Calculated properties

HSE06 run on monoclinic Cr3Rb3S5Se (Cm) finished: density = 4.072 g/cm³, mean distance to the nearest neighbour = 2.649 Å, lattice constant a = 6.400 Å, lattice constant b = 11.09 Å, lattice constant c = 7.788 Å, β of the conventional cell = 105.9 °
r2SCAN run on hexagonal Lu4N2SSn (P-6m2) finished: density = 10.35 g/cm³, mean distance to the nearest neighbour = 2.504 Å, lattice constant a = 3.468 Å, lattice constant c = 13.53 Å, mean distance from the Lu site to its 3 nearest neighbours = 2.367 Å
r2SCAN run on Cu3Ir4Si2 (P-3m1) finished: density = 14.77 g/cm³, mean distance to the nearest neighbour = 2.454 Å, lattice constant a = 4.098 Å, lattice constant c = 7.854 Å, mean distance from the Si site to its 8 nearest neighbours = 2.495 Å
HSE06 run on rhombohedral B2GeO6Zn (R-3) finished: density = 4.840 g/cm³, mean distance to the nearest neighbour = 1.501 Å, lattice constant a = 4.583 Å, lattice constant c = 14.47 Å, mean distance from the Zn site to its 6 nearest neighbours = 2.137 Å
r2SCAN run on hexagonal aluminum monophosphide (P-6m2) finished: density = 2.894 g/cm³, mean distance to the nearest neighbour = 2.553 Å, lattice constant a = 3.562 Å, lattice constant c = 3.027 Å, shortest distance from Al to another atom = 2.553 Å; vs experiment: AlP (cubic, F-43m): density 2.4 g/cm³ (300 K)
r2SCAN run on cubic AlNbPt (F-43m) finished: density = 9.482 g/cm³, mean distance to the nearest neighbour = 2.616 Å, lattice constant a = 6.043 Å, mean distance from the Nb site to its 4 nearest neighbours = 2.616 Å
PBEsol run on orthorhombic Al4GeSiY2Zn2 (Amm2) finished: density = 4.784 g/cm³, mean distance to the nearest neighbour = 2.557 Å, lattice constant a = 5.738 Å, lattice constant b = 5.742 Å, lattice constant c = 10.90 Å, mean distance from the Y site to its 16 nearest neighbours = 3.251 Å
r2SCAN run on tetragonal Al3Rh2Ru (P4/mmm) finished: density = 8.127 g/cm³, mean distance to the nearest neighbour = 2.561 Å, lattice constant a = 2.981 Å, lattice constant c = 8.917 Å, mean distance from the Rh site to its 14 nearest neighbours = 2.758 Å
PBEsol run on rhombohedral CdPb3Se4 (R-3m) finished: density = 8.145 g/cm³, mean distance to the nearest neighbour = 2.966 Å, lattice constant a = 4.235 Å, lattice constant c = 41.34 Å, mean distance from the Cd site to its 6 nearest neighbours = 2.857 Å
PBEsol run on rhombohedral Bi2CaLi4 (R-3m) finished: density = 5.127 g/cm³, mean distance to the nearest neighbour = 2.861 Å, lattice constant a = 4.733 Å, lattice constant c = 24.34 Å, mean distance from the Bi site to its 10 nearest neighbours = 3.032 Å
r2SCAN+D3(BJ) run on rhombohedral Bi2Se4Sr3Te2 (R-3m) finished: density = 5.968 g/cm³, mean distance to the nearest neighbour = 3.080 Å, lattice constant a = 4.367 Å, lattice constant c = 63.27 Å, mean distance from the Se site to its 6 nearest neighbours = 3.111 Å
r2SCAN+rVV10 run on ZrReSeTe3 (P3m1) finished: density = 7.593 g/cm³, mean distance to the nearest neighbour = 2.730 Å, lattice constant a = 3.720 Å, lattice constant c = 13.49 Å, mean distance from the Re site to its 6 nearest neighbours = 2.705 Å